{"formula": "alpha-GaN", "case": "platinum replacing gallium, charge -1, spin 1, about C3v symmetry, nucleus: Ga with 4 N at 1.91 to 1.97 Å, 3.18 Å from the atom with the most spin, mean of 6 alike", "xc": "PBEsol on HSE06 geometries", "remark": "the isotropic part lacks core polarization", "A_iso(⁶⁹Ga) [MHz]": -7.33, "⁶⁹Ga anisotropic hyperfine parameter b (A∥ = a + 2b) [MHz]": 1.02}
{"formula": "β-Ga2O3", "sg": "C2/m", "case": "defect pair of beryllium replacing gallium and zirconium replacing gallium, charge +1, spin 1/2, on the Ga site with 4 O at a mean 1.84 Å and the Ga site with 6 O at a mean 2.00 Å, about C1 symmetry, nucleus: Ga with 6 O at 1.91 to 2.11 Å, 2.11 Å from the atom with the most spin", "xc": "DD-PBE0 on HSE06 geometries", "remark": "the isotropic part lacks core polarization", "A_iso(⁶⁹Ga) [MHz]": -44.8, "⁶⁹Ga anisotropic hyperfine parameter b (A∥ = a + 2b) [MHz]": -0.80}